r2SCAN shifted to the HSE06 gap run on BaSrGdSbO6 (space group P-1) finished: refractive index at 589 nm in a direction 32° from the a axis = 1.95, refractive index approximately perpendicular to (001) at a wavelength of 589 nm = 1.95, real part of the refractive index at 589 nm with the electric field 33° off the b axis = 1.97
r2SCAN+U run on Co3Mn3Ti2O16 (space group Cm) finished: band-gap shift per unit pressure = -11.4 meV/GPa, computed volumetric deformation potential of the energy gap = 1.72 eV, computed rate of change of the minimum vertical gap with the natural logarithm of volume = 1.66 eV, logarithmic derivative of the magnetic moment with respect to volume = 0.68, K = 151 GPa
DFT-r2SCAN run on tetragonal C1 Co1 Pt1 Sc2 (space group P4/mmm) finished: Im ε_inter at ħω = 3 eV = 10, Im ε_inter at ħω = 5 eV = 8.7
DFT-r2SCAN run on CaAgVO4 (space group Pnma) finished: C44 = 20.3 GPa, C55 = 30.6 GPa, C66 = 41.2 GPa